We ran LAK on r2SCAN geometries on a Zn atom (neighbours O at 1.90, 1.91 and 1.97 Å; H at 1.78 Å; nearest metal Zn at 2.78 Å; 1.78 Å from the defect) at an O vacancy holding one H (charge +1; as H on metal; the missing O was bonded to 1 In and 3 Zn; nearest metals Zn at 1.9 Å, In at 1.9 Å, Zn at 2.0 Å, Zn at 3.1 Å and Zn at 3.2 Å) in underdense amorphous InGaZnO4 of density 4.75 g/cm³ (remark: such values missed their lab check; a learned potential made the glass) and found that its zinc-67 quadrupolar coupling C_Q is 25.7 MHz and its electric-field-gradient (EFG) asymmetry η is 0.47.